Computed values

cubic perovskite potassium tantalum oxide, +1% biaxial strain in the (110) plane by MACE-MPA-0 (machine-learned potential) -> strain energy per atom 2.817 meV atom⁻¹, mean in-plane stress σ_∥ (positive = tensile) 3.398 GPa
atokite (Pd3Sn), -3% biaxial strain in the (001) plane by PET-OMat-S (machine-learned potential) -> strain energy per atom 19.55 meV atom⁻¹, mean in-plane stress σ_∥ (positive = tensile) -6.846 GPa
AGS (AgGaS2) (space group #156), +1.5% uniaxial strain along [11-20] by PET-OMat-S (machine-learned potential) -> strain energy per atom -1.623 meV atom⁻¹, σ (uniaxial, tension positive) -0.418 GPa
SnHg3S4 (space group #215), +2% biaxial strain in the (001) plane, other dimensions held by PET-OMAD-S+D3(BJ) (machine-learned potential) -> strain energy per atom 6.670 meV atom⁻¹, mean in-plane stress σ_∥ (positive = tensile) 2.013 GPa